Relaxed structures from a DFT study of SiH3 adsorbed on Si-terminated TaSi2(10-12) precovered with 7.9 CH3 per nm²

They can include metastable forms and reference structures, such as a clean host or a free molecule. Learned potentials proposed many of the starting structures, and made any amorphous part.

A slab (C12H39Si61Ta27), relaxed in rev-vdW-DF2 with the first 45 atoms held:
139
Lattice="14.3049 0 0 -4.6427 10.6756 0 0 0 25" pbc="T T F"
Si 10.787 1.638 6
Si 6.519 2.264 6.038
Si -0.298 5.197 6
Si 9.74 5.822 6.038
Si 2.923 8.755 6
Si -1.344 9.381 6.038
Si 13.721 0.529 6.488
Si 2.636 4.087 6.488
Si 5.857 7.646 6.488
Ta 8.317 0.564 6.88
Si 4.068 1.101 6.86
Ta 11.538 4.123 6.88
Si 7.289 4.66 6.86
Ta 0.454 7.681 6.88
Si 10.509 8.218 6.86
Ta 0.257 3.004 7.31
Ta 3.478 6.563 7.31
Ta 6.698 10.121 7.31
Ta 1.67 0.107 7.74
Ta 4.891 3.665 7.74
Ta 8.112 7.224 7.74
Si 9.069 3.049 7.759
Si -2.015 6.607 7.759
Si 1.205 10.166 7.759
Si 12.182 1.921 8.132
Si 1.098 5.48 8.132
Si 4.319 9.038 8.132
Si 6.761 2.045 8.581
Si 2.493 2.671 8.62
Si 9.981 5.604 8.581
Si 5.714 6.229 8.62
Si -1.103 9.162 8.581
Si 8.935 9.788 8.62
Si 9.695 0.936 9.069
Si -1.389 4.494 9.069
Si 1.831 8.053 9.069
Si 0.042 1.508 9.442
Si 3.263 5.067 9.442
Si 6.483 8.625 9.442
Ta 4.291 0.971 9.461
Ta 7.512 4.53 9.461
Ta 10.733 8.088 9.461
Ta 10.536 3.411 9.891
Ta -0.548 6.97 9.891
Ta 2.672 10.528 9.891
Ta 11.954 0.521 10.336
Si 5.053 3.475 10.308
Ta 0.868 4.088 10.309
Si 8.262 7.006 10.293
Ta 4.082 7.631 10.272
Si -2.817 10.57 10.309
Si 8.187 2.336 10.676
Si 11.418 5.877 10.657
Si 0.322 9.414 10.681
Si 4.926 10.194 11.121
Si 2.661 2.458 11.216
Si 1.7 6.643 11.15
Si 12.771 3.078 11.261
Si 5.947 6.048 11.272
Si 9.125 9.596 11.308
Si 5.703 1.362 11.684
Si 8.844 4.931 11.79
Si -2.18 8.517 11.838
Ta 0.285 1.404 11.966
Ta 6.715 8.543 11.97
Ta 3.523 4.976 12.054
Si 10.359 1.891 12.178
Si -0.742 5.553 12.175
Si 2.517 9.016 12.169
Ta 3.341 0.25 12.335
Ta 9.802 7.327 12.281
Ta 6.52 3.786 12.401
Ta 7.955 0.837 12.726
Ta 11.115 4.488 12.735
Si 4.275 7.481 12.847
Si 1.126 4.161 12.934
Ta 0.118 8.042 12.907
Si 12.201 0.301 13.081
Si 4.159 2.656 13.079
Si -3.68 9.934 13.249
Si 7.518 6.42 13.295
Si 1.029 10.381 13.498
Si 8.836 3.143 13.62
Si -2.259 6.757 13.692
Si 4.938 9.669 13.722
Si 2.105 6.483 13.795
H 11.725 2.833 14.204
Si -0.086 2.6 14.278
H 6.332 4.084 14.273
Si 4.868 4.878 14.313
H -1.725 4.475 14.423
H 3.005 0.703 14.455
C 3.467 1.732 14.6
C 12.532 3.404 14.718
H 7.681 0.875 14.806
C 12.073 0.36 15.016
C 6.601 0.516 14.968
H 2.632 2.343 14.953
H 5.295 6.154 14.996
C -3.89 9.508 15.104
C 7.837 6.396 15.194
C 0.079 8.315 15.217
H 11.11 0.78 15.337
H 8.926 6.469 15.346
H 9.826 8.602 15.304
H 6.101 1.405 15.369
H 4.195 1.606 15.409
H 7.488 9.998 15.372
H 12.872 0.928 15.506
C 9.171 3.34 15.507
H 4.443 4.056 15.507
H -0.738 9.004 15.495
C -2.396 6.565 15.614
H 7.387 7.307 15.617
C 4.838 9.274 15.609
H -2.894 9.381 15.552
H -4.383 10.349 15.606
H 7.461 5.525 15.744
C 2.243 6.165 15.685
H -0.103 7.371 15.742
H 0.996 8.722 15.668
H 9.796 2.495 15.832
H 12.279 3.402 15.789
H 9.674 4.271 15.802
H 3.865 8.8 15.811
H 2.097 10.446 15.763
H 10.961 6.068 15.867
H 5.622 8.571 15.926
H 8.211 3.286 16.045
H 3.001 5.426 15.971
H 1.264 5.789 16.024
H -1.573 5.934 15.983
C 0.608 2.378 16.063
H 1.257 1.507 16.211
H 2.441 7.1 16.228
H -2.347 7.515 16.155
H 4.909 10.184 16.222
H 1.17 3.275 16.368
H -0.244 2.281 16.755

A slab (C12H39Si61Ta27), relaxed in rev-vdW-DF2 with the first 45 atoms held:
139
Lattice="14.3049 0 0 -4.6427 10.6756 0 0 0 25" pbc="T T F"
Si 10.787 1.638 6
Si 6.519 2.264 6.038
Si -0.298 5.197 6
Si 9.74 5.822 6.038
Si 2.923 8.755 6
Si -1.344 9.381 6.038
Si 13.721 0.529 6.488
Si 2.636 4.087 6.488
Si 5.857 7.646 6.488
Ta 8.317 0.564 6.88
Si 4.068 1.101 6.86
Ta 11.538 4.123 6.88
Si 7.289 4.66 6.86
Ta 0.454 7.681 6.88
Si 10.509 8.218 6.86
Ta 0.257 3.004 7.31
Ta 3.478 6.563 7.31
Ta 6.698 10.121 7.31
Ta 1.67 0.107 7.74
Ta 4.891 3.665 7.74
Ta 8.112 7.224 7.74
Si 9.069 3.049 7.759
Si -2.015 6.607 7.759
Si 1.205 10.166 7.759
Si 12.182 1.921 8.132
Si 1.098 5.48 8.132
Si 4.319 9.038 8.132
Si 6.761 2.045 8.581
Si 2.493 2.671 8.62
Si 9.981 5.604 8.581
Si 5.714 6.229 8.62
Si -1.103 9.162 8.581
Si 8.935 9.788 8.62
Si 9.695 0.936 9.069
Si -1.389 4.494 9.069
Si 1.831 8.053 9.069
Si 0.042 1.508 9.442
Si 3.263 5.067 9.442
Si 6.483 8.625 9.442
Ta 4.291 0.971 9.461
Ta 7.512 4.53 9.461
Ta 10.733 8.088 9.461
Ta 10.536 3.411 9.891
Ta -0.548 6.97 9.891
Ta 2.672 10.528 9.891
Ta 11.952 0.531 10.27
Si 5.028 3.436 10.345
Ta 0.849 4.055 10.292
Si 8.243 6.998 10.29
Si -2.793 10.584 10.302
Ta 4.093 7.651 10.398
Si 8.201 2.302 10.68
Si 11.395 5.86 10.683
Si 0.283 9.432 10.674
Si 2.78 2.449 11.112
Si 12.767 3.076 11.139
Si 4.947 10.226 11.083
Si 1.741 6.627 11.187
Si 9.146 9.615 11.209
Si 5.849 6.06 11.39
Si -2.203 8.518 11.749
Si 5.629 1.359 11.79
Si 8.872 4.923 11.86
Ta 0.318 1.434 11.995
Ta 6.794 8.594 11.959
Ta 3.41 4.804 12.08
Si -0.788 5.492 12.149
Si 2.397 9.001 12.068
Si 10.357 1.959 12.244
Ta 6.61 3.783 12.316
Ta 9.748 7.373 12.277
Ta 3.244 0.244 12.465
Si 12.261 0.46 12.826
Ta 8.008 0.77 12.767
Ta 0.072 7.954 12.753
Si 0.888 3.895 12.886
Ta 11.161 4.457 12.895
Si 4.464 8.405 13.169
Si -3.817 9.846 13.232
Si 7.442 6.429 13.286
Si -2.294 6.813 13.5
Si 2.591 2.453 13.675
Si 13.024 2.806 13.728
Si 0.847 10.269 13.711
Si 8.758 3.148 13.759
Si 1.63 6.043 13.772
Si 5.596 10.457 13.896
H 6.466 4.063 14.146
Si 4.763 3.946 14.192
H -1.759 10.569 14.685
H 7.822 0.644 14.817
H 4.837 2.564 14.785
H -0.305 7.964 14.836
C 3.966 0.024 14.939
H 4.124 6.617 14.904
C 4.107 7.713 14.911
C 6.781 0.217 15.011
C -1.361 7.541 14.988
C 9.97 9.442 15.051
C 11.236 4.619 15.216
C 7.433 6.433 15.197
H 8.958 9.84 15.213
H 3.127 8.041 15.284
H 9.95 8.364 15.278
H 4.096 0.966 15.474
H 4.739 4.754 15.468
H 8.425 6.109 15.55
H 7.287 7.472 15.529
H -1.923 8.346 15.473
H 6.31 1.002 15.618
C 13.248 2.319 15.565
C 2.196 2.519 15.573
H -2.096 4.929 15.627
H 10.498 5.369 15.551
H 4.888 8.052 15.605
H -0.487 9.868 15.637
H 2.374 10.026 15.649
H -0.35 1.488 15.665
C 8.564 3.149 15.671
H 10.984 3.68 15.722
H 6.67 5.795 15.662
C 1.54 5.85 15.698
H -1.185 6.731 15.709
H 1.429 3.27 15.779
H -3.653 9.929 15.769
C 5.892 10.388 15.785
H 1.811 1.541 15.897
H 7.521 2.884 15.897
H 12.281 2.01 15.98
H 0.646 5.275 15.986
H 10.857 0.706 16.13
H 9.219 2.389 16.125
H 8.785 4.11 16.149
H 2.426 5.342 16.102
H 6.672 9.665 16.068
H 3.079 2.757 16.183
H -0.702 3.168 16.168
H 1.467 6.842 16.168
H 4.966 10.136 16.323

A slab (C12H39Si61Ta27), relaxed in rev-vdW-DF2 with the first 45 atoms held:
139
Lattice="14.3049 0 0 -4.6427 10.6756 0 0 0 25" pbc="T T F"
Si 10.787 1.638 6
Si 6.519 2.264 6.038
Si -0.298 5.197 6
Si 9.74 5.822 6.038
Si 2.923 8.755 6
Si -1.344 9.381 6.038
Si 13.721 0.529 6.488
Si 2.636 4.087 6.488
Si 5.857 7.646 6.488
Ta 8.317 0.564 6.88
Si 4.068 1.101 6.86
Ta 11.538 4.123 6.88
Si 7.289 4.66 6.86
Ta 0.454 7.681 6.88
Si 10.509 8.218 6.86
Ta 0.257 3.004 7.31
Ta 3.478 6.563 7.31
Ta 6.698 10.121 7.31
Ta 1.67 0.107 7.74
Ta 4.891 3.665 7.74
Ta 8.112 7.224 7.74
Si 9.069 3.049 7.759
Si -2.015 6.607 7.759
Si 1.205 10.166 7.759
Si 12.182 1.921 8.132
Si 1.098 5.48 8.132
Si 4.319 9.038 8.132
Si 6.761 2.045 8.581
Si 2.493 2.671 8.62
Si 9.981 5.604 8.581
Si 5.714 6.229 8.62
Si -1.103 9.162 8.581
Si 8.935 9.788 8.62
Si 9.695 0.936 9.069
Si -1.389 4.494 9.069
Si 1.831 8.053 9.069
Si 0.042 1.508 9.442
Si 3.263 5.067 9.442
Si 6.483 8.625 9.442
Ta 4.291 0.971 9.461
Ta 7.512 4.53 9.461
Ta 10.733 8.088 9.461
Ta 10.536 3.411 9.891
Ta -0.548 6.97 9.891
Ta 2.672 10.528 9.891
Ta 11.952 0.531 10.265
Si 5.028 3.435 10.347
Ta 0.85 4.054 10.293
Si 8.252 6.999 10.314
Si -2.797 10.574 10.303
Ta 4.096 7.654 10.398
Si 8.2 2.305 10.68
Si 11.382 5.864 10.69
Si 0.282 9.433 10.674
Si 2.777 2.442 11.114
Si 12.766 3.079 11.14
Si 4.942 10.233 11.086
Si 1.746 6.626 11.185
Si 9.138 9.594 11.189
Si 5.851 6.059 11.387
Si -2.202 8.509 11.748
Si 5.627 1.358 11.79
Si 8.877 4.939 11.869
Ta 0.304 1.428 11.997
Ta 6.766 8.592 11.95
Ta 3.409 4.798 12.078
Si -0.777 5.482 12.141
Si 2.395 9.004 12.064
Si 10.356 1.958 12.246
Ta 6.614 3.786 12.32
Ta 9.756 7.389 12.341
Ta 3.245 0.239 12.474
Ta 0.079 7.951 12.749
Si 12.251 0.447 12.817
Ta 8.003 0.776 12.769
Si 0.89 3.883 12.889
Ta 11.167 4.451 12.898
Si 4.449 8.406 13.172
Si -3.792 9.853 13.161
Si 7.418 6.437 13.298
Si -2.253 6.79 13.498
Si 2.6 2.452 13.681
Si 13.014 2.784 13.73
Si 0.846 10.261 13.717
Si 8.764 3.15 13.763
Si 1.627 6.035 13.77
Si 5.586 10.448 13.895
Si 4.76 3.928 14.188
H 6.47 4.054 14.152
H 9.519 7.87 14.585
C 9.796 8.957 14.708
H -1.761 10.557 14.713
H 7.822 0.645 14.818
H 4.828 2.545 14.779
H -0.273 7.945 14.832
H 4.073 6.614 14.895
C 4.082 7.711 14.91
C 3.967 0.012 14.953
C 6.779 0.223 15.013
C -1.324 7.51 14.99
H 8.864 9.456 15.012
C 11.244 4.617 15.222
C 7.333 6.419 15.209
H 3.11 8.06 15.285
H 4.102 0.953 15.49
H 4.714 4.729 15.468
H -1.879 8.31 15.492
H -3.793 8.963 15.545
H 6.307 1.013 15.611
H -0.396 1.406 15.642
C 13.23 2.265 15.561
C 2.183 2.501 15.575
H -2.084 4.915 15.633
H 10.513 5.373 15.56
H 6.46 5.89 15.611
H 8.24 5.943 15.61
H 7.31 7.46 15.565
H 4.872 8.027 15.604
H -0.474 9.855 15.646
C 8.578 3.128 15.677
H 10.985 3.68 15.726
C 1.544 5.83 15.696
H -1.131 6.698 15.703
H 2.371 10.039 15.66
H 1.416 3.25 15.782
C 5.88 10.365 15.784
H 1.792 1.519 15.88
H 7.53 2.886 15.906
H 12.253 1.982 15.972
H 0.651 5.255 15.984
H 10.852 0.675 16.141
H 9.215 2.343 16.113
H 2.43 5.313 16.091
H 6.651 9.631 16.062
H 3.06 2.729 16.197
H -0.69 3.088 16.181
H 8.83 4.072 16.171
H 1.48 6.818 16.175
H 4.951 10.113 16.316

A slab (C12H39Si61Ta27), relaxed in rev-vdW-DF2 with the first 45 atoms held:
139
Lattice="14.3049 0 0 -4.6427 10.6756 0 0 0 25" pbc="T T F"
Si 10.787 1.638 6
Si 6.519 2.264 6.038
Si -0.298 5.197 6
Si 9.74 5.822 6.038
Si 2.923 8.755 6
Si -1.344 9.381 6.038
Si 13.721 0.529 6.488
Si 2.636 4.087 6.488
Si 5.857 7.646 6.488
Ta 8.317 0.564 6.88
Si 4.068 1.101 6.86
Ta 11.538 4.123 6.88
Si 7.289 4.66 6.86
Ta 0.454 7.681 6.88
Si 10.509 8.218 6.86
Ta 0.257 3.004 7.31
Ta 3.478 6.563 7.31
Ta 6.698 10.121 7.31
Ta 1.67 0.107 7.74
Ta 4.891 3.665 7.74
Ta 8.112 7.224 7.74
Si 9.069 3.049 7.759
Si -2.015 6.607 7.759
Si 1.205 10.166 7.759
Si 12.182 1.921 8.132
Si 1.098 5.48 8.132
Si 4.319 9.038 8.132
Si 6.761 2.045 8.581
Si 2.493 2.671 8.62
Si 9.981 5.604 8.581
Si 5.714 6.229 8.62
Si -1.103 9.162 8.581
Si 8.935 9.788 8.62
Si 9.695 0.936 9.069
Si -1.389 4.494 9.069
Si 1.831 8.053 9.069
Si 0.042 1.508 9.442
Si 3.263 5.067 9.442
Si 6.483 8.625 9.442
Ta 4.291 0.971 9.461
Ta 7.512 4.53 9.461
Ta 10.733 8.088 9.461
Ta 10.536 3.411 9.891
Ta -0.548 6.97 9.891
Ta 2.672 10.528 9.891
Ta 11.948 0.535 10.271
Si 5.037 3.438 10.341
Ta 0.851 4.055 10.294
Si 8.247 7.004 10.289
Si -2.821 10.587 10.261
Ta 4.1 7.665 10.408
Si 8.21 2.282 10.711
Si 11.407 5.856 10.688
Si 0.31 9.441 10.655
Si 2.775 2.477 11.128
Si 12.77 3.085 11.141
Si 4.925 10.252 11.116
Si 1.75 6.654 11.194
Si 9.144 9.616 11.22
Si 5.864 6.066 11.369
Si -2.206 8.501 11.7
Si 5.674 1.385 11.84
Si 8.899 4.925 11.87
Ta 6.783 8.597 11.948
Ta 0.329 1.437 11.974
Ta 3.437 4.837 12.07
Si -0.737 5.487 12.186
Si 2.376 9.084 12.153
Ta 3.266 0.208 12.282
Si 10.387 1.976 12.326
Ta 6.612 3.803 12.316
Ta 9.746 7.381 12.279
Ta 0.042 7.986 12.737
Si 12.299 0.449 12.811
Ta 8.025 0.804 12.939
Si 0.97 3.828 12.897
Ta 11.209 4.482 12.91
Si 4.454 8.38 13.185
Si -3.742 9.855 13.199
Si 7.43 6.439 13.284
Si -2.288 6.859 13.5
Si 2.663 2.261 13.714
Si 13.033 2.775 13.718
Si 1.591 6.019 13.743
Si 0.799 10.359 13.704
Si 8.748 3.252 13.776
Si 5.668 10.381 13.892
H 6.427 4.098 14.143
Si 4.744 3.949 14.19
H 4.829 2.529 14.688
H -0.288 8.036 14.818
C 4.022 7.714 14.922
H 4.075 6.62 14.967
C -1.359 7.655 14.966
C 10.064 9.482 15.027
C 7.954 0.688 15.224
C 11.431 4.695 15.217
C 7.308 6.56 15.19
H 3.008 8.035 15.202
H 9.08 9.933 15.212
H 9.994 8.409 15.261
H 6.829 7.521 15.417
H -1.888 8.516 15.386
H 4.709 4.699 15.501
H 7.125 1.327 15.554
H -0.366 1.428 15.64
C -1 2.317 15.556
C 2.318 2.266 15.613
C 8.632 3.61 15.65
H -1.861 4.941 15.57
H 10.764 5.489 15.594
H 8.329 6.605 15.602
H 3.104 10.342 15.578
C 0.432 10.566 15.58
H 11.146 3.775 15.74
C 1.47 5.79 15.661
H 6.756 5.757 15.693
H -1.225 6.89 15.743
H 4.727 8.112 15.663
H -3.516 9.938 15.72
H -0.633 10.336 15.723
C 6.169 10.258 15.733
H 8.835 1.035 15.772
H 1.726 1.369 15.842
H 7.06 9.624 15.841
H 8.871 4.648 15.887
H 0.583 5.191 15.92
H 5.264 0.899 15.966
H 12.344 2.112 16.046
H 1.763 3.143 15.964
H 7.608 3.391 15.985
H 11.069 0.587 16.1
H -0.523 3.142 16.104
H 2.363 5.284 16.055
H 3.263 2.199 16.169
H 9.32 2.972 16.22
H 1.381 6.765 16.162
H 1.024 9.853 16.175
H 5.371 9.871 16.379

A slab (C12H36Si60Ta27), relaxed in rev-vdW-DF2 with the first 45 atoms held:
135
Lattice="14.3049 0 0 -4.6427 10.6756 0 0 0 25" pbc="T T F"
Si 10.787 1.638 6
Si 6.519 2.264 6.038
Si -0.298 5.197 6
Si 9.74 5.822 6.038
Si 2.923 8.755 6
Si -1.344 9.381 6.038
Si 13.721 0.529 6.488
Si 2.636 4.087 6.488
Si 5.857 7.646 6.488
Ta 8.317 0.564 6.88
Si 4.068 1.101 6.86
Ta 11.538 4.123 6.88
Si 7.289 4.66 6.86
Ta 0.454 7.681 6.88
Si 10.509 8.218 6.86
Ta 0.257 3.004 7.31
Ta 3.478 6.563 7.31
Ta 6.698 10.121 7.31
Ta 1.67 0.107 7.74
Ta 4.891 3.665 7.74
Ta 8.112 7.224 7.74
Si 9.069 3.049 7.759
Si -2.015 6.607 7.759
Si 1.205 10.166 7.759
Si 12.182 1.921 8.132
Si 1.098 5.48 8.132
Si 4.319 9.038 8.132
Si 6.761 2.045 8.581
Si 2.493 2.671 8.62
Si 9.981 5.604 8.581
Si 5.714 6.229 8.62
Si -1.103 9.162 8.581
Si 8.935 9.788 8.62
Si 9.695 0.936 9.069
Si -1.389 4.494 9.069
Si 1.831 8.053 9.069
Si 0.042 1.508 9.442
Si 3.263 5.067 9.442
Si 6.483 8.625 9.442
Ta 4.291 0.971 9.461
Ta 7.512 4.53 9.461
Ta 10.733 8.088 9.461
Ta 10.536 3.411 9.891
Ta -0.548 6.97 9.891
Ta 2.672 10.528 9.891
Ta 11.955 0.516 10.332
Si 5.053 3.458 10.301
Ta 0.877 4.089 10.31
Si 8.272 7.006 10.294
Ta 4.079 7.626 10.257
Si -2.803 10.568 10.322
Si 8.18 2.332 10.671
Si 11.421 5.892 10.667
Si 0.314 9.425 10.698
Si 1.685 6.662 11.149
Si 4.929 10.205 11.125
Si 2.692 2.474 11.243
Si 12.776 3.084 11.266
Si 5.91 6.03 11.251
Si 9.136 9.592 11.32
Si 5.681 1.392 11.716
Si 8.856 4.925 11.761
Si -2.189 8.513 11.874
Ta 0.298 1.416 11.966
Ta 3.489 4.985 11.959
Ta 6.706 8.548 11.988
Si 10.37 1.892 12.15
Si -0.739 5.554 12.186
Si 2.546 8.998 12.209
Ta 9.774 7.315 12.317
Ta 3.343 0.277 12.374
Ta 6.548 3.801 12.366
Ta 7.951 0.844 12.735
Ta 11.116 4.496 12.736
Si 4.317 7.383 12.83
Si 1.129 4.131 12.921
Ta 0.138 8.028 12.924
Si 12.225 0.334 13.047
Si 4.202 2.803 13.155
Si 7.404 6.359 13.184
Si -3.681 9.956 13.269
Si 1.022 10.384 13.511
Si 8.884 3.121 13.605
Si -2.272 6.764 13.715
Si 4.869 9.611 13.698
Si 2.086 6.407 13.756
H 11.713 2.85 14.234
Si -0.106 2.562 14.271
H -1.706 4.476 14.416
H 3.037 0.84 14.522
H 6.298 4.288 14.511
C 3.497 1.869 14.668
C 12.538 3.41 14.728
C 6.664 5.358 14.655
H 7.685 0.865 14.823
C 11.997 0.348 14.972
C 6.611 0.491 14.987
H 2.661 2.477 15.027
H 5.762 5.888 15
C -3.95 9.49 15.107
H 10.999 0.726 15.234
C 0.209 8.173 15.248
H 9.799 8.552 15.257
H 7.431 9.983 15.316
H 6.104 1.36 15.422
H 12.742 0.94 15.514
H 4.226 1.739 15.477
C 9.171 3.382 15.498
H 7.396 5.286 15.471
H 3.26 5.173 15.594
C 2.467 5.936 15.577
C -2.422 6.625 15.638
H -0.571 8.873 15.597
C 4.787 9.172 15.579
H -2.97 9.392 15.595
H 9.803 10.294 15.608
H 0.019 7.208 15.736
H 1.163 8.531 15.665
H 9.918 2.65 15.839
H 12.306 3.429 15.803
H 9.532 4.385 15.77
H 5.589 8.466 15.849
H 3.822 8.691 15.795
H 2.116 10.396 15.757
H 10.872 6.269 15.888
H 8.233 3.188 16.043
H -1.693 5.894 16.02
C 0.57 2.288 16.052
H 1.567 5.527 16.063
H 1.274 1.456 16.165
H 2.799 6.805 16.164
H -2.241 7.567 16.164
H 4.875 10.064 16.217
H 1.06 3.206 16.415
H -0.284 2.099 16.723
